DFT results

## Ag$_{6}$GeO$_{8}$S (I4$_{1}$/amd, no. 141)
r²SCAN results
rms displacement at 298 K (Ag, c): 0.115 Å
rms displacement at 298 K (Ag, perpendicular to c): 0.118 Å
rms displacement at 298 K (Ge, c): 0.088 Å
rms displacement at 298 K (Ge, perpendicular to c): 0.088 Å
rms displacement at 298 K (S, c): 0.100 Å
rms displacement at 298 K (S, perpendicular to c): 0.092 Å

## BiTeO$_{4}$ (C2, no. 5)
r²SCAN results
rms displacement at 298 K (Bi, a): 0.085 Å
rms displacement at 298 K (Bi, b): 0.089 Å
rms displacement at 298 K (Bi, c): 0.092 Å
rms displacement at 298 K (Te, a): 0.087 Å
rms displacement at 298 K (Te, b): 0.072 Å
rms displacement at 298 K (Te, c): 0.074 Å

## InSbS$_{4}$ (Imma, no. 74)
r²SCAN results
rms displacement at 298 K (S, a): 0.099 Å
rms displacement at 298 K (S, b): 0.105 Å
rms displacement at 298 K (S, c): 0.102 Å

## Mg3ZnO4 (Pmmm)
r²SCAN results
rms displacement at 298 K (O, a): 0.065 Å
rms displacement at 298 K (O, b): 0.065 Å
rms displacement at 298 K (O, c): 0.065 Å

## TbCuS2 (P21/c)
r²SCAN results
rms displacement at 298 K (Tb, a): 0.084 Å
rms displacement at 298 K (Tb, b): 0.077 Å
rms displacement at 298 K (Tb, c): 0.083 Å
rms displacement at 298 K (Cu, a): 0.107 Å
rms displacement at 298 K (Cu, b): 0.113 Å
rms displacement at 298 K (Cu, c): 0.125 Å

## iron(II) oxide (C2/c, no. 15)
r2SCAN+U results
rms displacement at 298 K (Fe, a): 0.075 Å
rms displacement at 298 K (Fe, b): 0.072 Å
rms displacement at 298 K (Fe, c): 0.078 Å
rms displacement at 298 K (O, a): 0.082 Å
rms displacement at 298 K (O, b): 0.077 Å
rms displacement at 298 K (O, c): 0.082 Å

## chromium thiophosphate (C2/m, no. 12)
r2SCAN+rVV10 results
rms displacement at 298 K (S, a): 0.094 Å
rms displacement at 298 K (S, b): 0.102 Å
rms displacement at 298 K (S, c): 0.113 Å

## AlSiP$_{3}$ (Pnma, no. 62)
r²SCAN results
rms displacement at 298 K (P, a): 0.071 Å
rms displacement at 298 K (P, b): 0.073 Å
rms displacement at 298 K (P, c): 0.073 Å

## Hf$_{2}$AgTeO$_{8}$ (Cmmm, no. 65)
r²SCAN results
rms displacement at 298 K (Te, a): 0.057 Å
rms displacement at 298 K (Te, b): 0.051 Å
rms displacement at 298 K (Te, c): 0.053 Å
rms displacement at 298 K (O, a): 0.088 Å
rms displacement at 298 K (O, b): 0.084 Å
rms displacement at 298 K (O, c): 0.077 Å

## TaY$_{2}$LaO$_{7}$ (Cmcm, no. 63)
r²SCAN results
rms displacement at 298 K (La, a): 0.087 Å
rms displacement at 298 K (La, b): 0.066 Å
rms displacement at 298 K (La, c): 0.057 Å
rms displacement at 298 K (Y, a): 0.060 Å
rms displacement at 298 K (Y, b): 0.066 Å
rms displacement at 298 K (Y, c): 0.071 Å

## CoZnSrF$_{6}$ (P$\bar{3}$1c, no. 163)
r2SCAN+U results
rms displacement at 298 K (Sr, c): 0.085 Å
rms displacement at 298 K (Sr, perpendicular to c): 0.105 Å
rms displacement at 298 K (Zn, c): 0.112 Å
rms displacement at 298 K (Zn, perpendicular to c): 0.092 Å
rms displacement at 298 K (Co, c): 0.113 Å
rms displacement at 298 K (Co, perpendicular to c): 0.089 Å

## InNaK$_{2}$Cl$_{6}$ (P2$_{1}$/c, no. 14)
r2SCAN+rVV10 results
rms displacement at 298 K (K, a): 0.190 Å
rms displacement at 298 K (K, b): 0.171 Å
rms displacement at 298 K (K, c): 0.184 Å
rms displacement at 298 K (Na, a): 0.157 Å
rms displacement at 298 K (Na, b): 0.148 Å
rms displacement at 298 K (Na, c): 0.148 Å

## Al$_{4}$Sr$_{9}$Ba$_{3}$O$_{16}$F$_{4}$ (P422, no. 89)
r²SCAN results
rms displacement at 298 K (Ba, c): 0.075 Å
rms displacement at 298 K (Ba, perpendicular to c): 0.084 Å
rms displacement at 298 K (Sr, c): 0.078 Å
rms displacement at 298 K (Sr, perpendicular to c): 0.079 Å
rms displacement at 298 K (Al, c): 0.059 Å
rms displacement at 298 K (Al, perpendicular to c): 0.069 Å

## Ca$_{5}$Te$_{4}$Se (Immm, no. 71)
r2SCAN+rVV10 results
rms displacement at 298 K (Ca, a): 0.106 Å
rms displacement at 298 K (Ca, b): 0.110 Å
rms displacement at 298 K (Ca, c): 0.106 Å
rms displacement at 298 K (Te, a): 0.098 Å
rms displacement at 298 K (Te, b): 0.096 Å
rms displacement at 298 K (Te, c): 0.097 Å

## Cr$_{2}$Te$_{2}$BrCl (Pmm2, no. 25)
r2SCAN+rVV10 results
rms displacement at 298 K (Cr, a): 0.089 Å
rms displacement at 298 K (Cr, b): 0.089 Å
rms displacement at 298 K (Cr, c): 0.103 Å
rms displacement at 298 K (Te, a): 0.094 Å
rms displacement at 298 K (Te, b): 0.080 Å
rms displacement at 298 K (Te, c): 0.103 Å

## monoclinic RbLi2Ga2(BO3)3 (P2/c, No. 13)
r²SCAN results
rms displacement at 298 K (Ga, a): 0.101 Å
rms displacement at 298 K (Ga, b): 0.073 Å
rms displacement at 298 K (Ga, c): 0.093 Å
rms displacement at 298 K (B, a): 0.101 Å
rms displacement at 298 K (B, b): 0.079 Å
rms displacement at 298 K (B, c): 0.090 Å

## BaCuSi2O6 (I41/acd)
r²SCAN results
rms displacement at 298 K (Ba, c): 0.100 Å
rms displacement at 298 K (Ba, perpendicular to c): 0.104 Å
rms displacement at 298 K (Cu, c): 0.092 Å
rms displacement at 298 K (Cu, perpendicular to c): 0.079 Å
rms displacement at 298 K (Si, c): 0.098 Å
rms displacement at 298 K (Si, perpendicular to c): 0.071 Å

## Al$_{4}$SiO$_{8}$ (C2/m, no. 12)
r²SCAN results
rms displacement at 298 K (O, a): 0.065 Å
rms displacement at 298 K (O, b): 0.059 Å
rms displacement at 298 K (O, c): 0.065 Å

## inverse spinel zinc orthostannate (Imma, no. 74)
r²SCAN results
rms displacement at 298 K (O, a): 0.076 Å
rms displacement at 298 K (O, b): 0.071 Å
rms displacement at 298 K (O, c): 0.074 Å

## CuBa$_{2}$O$_{3}$ (Immm, no. 71)
r²SCAN results
rms displacement at 298 K (Ba, a): 0.083 Å
rms displacement at 298 K (Ba, b): 0.085 Å
rms displacement at 298 K (Ba, c): 0.082 Å
rms displacement at 298 K (Cu, a): 0.086 Å
rms displacement at 298 K (Cu, b): 0.076 Å
rms displacement at 298 K (Cu, c): 0.075 Å

## Sr2InF7 (P21/c)
r²SCAN results
rms displacement at 298 K (F, a): 0.120 Å
rms displacement at 298 K (F, b): 0.108 Å
rms displacement at 298 K (F, c): 0.106 Å

## CsGdZnTe3 (Cmcm)
r2SCAN+rVV10 results
rms displacement at 298 K (Cs, a): 0.144 Å
rms displacement at 298 K (Cs, b): 0.143 Å
rms displacement at 298 K (Cs, c): 0.190 Å
rms displacement at 298 K (Gd, a): 0.102 Å
rms displacement at 298 K (Gd, b): 0.136 Å
rms displacement at 298 K (Gd, c): 0.106 Å

## CrMgF$_{4}$ (C2/c, no. 15)
r2SCAN+U results
rms displacement at 298 K (Mg, a): 0.079 Å
rms displacement at 298 K (Mg, b): 0.105 Å
rms displacement at 298 K (Mg, c): 0.080 Å
rms displacement at 298 K (Cr, a): 0.081 Å
rms displacement at 298 K (Cr, b): 0.113 Å
rms displacement at 298 K (Cr, c): 0.084 Å

## nickel trifluoride (R$\bar{3}$, no. 148)
r2SCAN+U results
rms displacement at 298 K (Ni, c): 0.069 Å
rms displacement at 298 K (Ni, perpendicular to c): 0.073 Å
rms displacement at 298 K (F, c): 0.099 Å
rms displacement at 298 K (F, perpendicular to c): 0.095 Å